r2SCAN+rVV10//rev-vdW-DF2 predicts that the reaction 2 RuH2(PF3)4(g) + 9 SiH2Cl2(g) → Ru2Si3(s) + 6 SiHCl3(g) + 8 PF3(g) + 8 H2(g) (remark: this method missed its lab check, putting depositions too far uphill) has an electronic reaction energy of 2.45 eV, a reaction free energy with each gas at 1 bar (200 °C) of -5.10 eV, a reaction free energy with each gas at 1 bar (300 °C) of -6.50 eV and a reaction free energy with each gas at 1 bar (400 °C) of -7.89 eV.
HSE06 predicts that interstitial Pd inside the layer in free-standing monolayer 2H-MoS2 (remark: the same atoms are lower as another defect; such values missed their lab check) has a transition level above valence band (+2/+1) of -0.09 eV, a transition level below conduction band (+2/+1) of 2.31 eV, a transition level relative to the vacuum level (+2/+1) of -6.47 eV, a transition level above valence band (+1/0) of 0.77 eV, a transition level below conduction band (+1/0) of 1.45 eV and a transition level relative to the vacuum level (+1/0) of -5.60 eV.
PBEsol on rescaled r2SCAN geometries predicts that a free-standing 0.72 nm thick (110) film of Al3Sc in Pm-3m (5 atomic layers, both faces Al-terminated, with 4.2 N atoms/nm² adsorbed in an ordered layer on the top face, 300 K, current along [001]) (remark: not checked against measurements) has a ballistic conductance per width of 4.58 G₀/nm, a ballistic conductance per cross-sectional area of 0.493 ×10¹⁵ S/m², a ratio to the bulk's ballistic conductance per area of 0.843, a ratio to the bulk's conductivity (at the same constant relaxation time) of 0.439 and a ratio to the clean film's ballistic conductance (along the same crystal direction) of 0.604.
r2SCAN+rVV10 predicts that a full inhibitor layer of phenylphosphonic acid (bound by PhPO3H2 → PC6H6O3* + ½ H2) on clean ruthenium (0001) surface (grafting density 1.9 molecules/nm², 1.57 nm² simulation cell) has a mean length of the O-Ru bonds to the surface of 2.13 Å, a mean length of the C-Ru bonds to the surface of 2.23 Å, a mean Bader charge of a molecule's largest adsorbed fragment of -1.18 e and a change in the cell's dipole moment from the uninhibited surface (positive if its positive end points outward) of 1.23 e Å.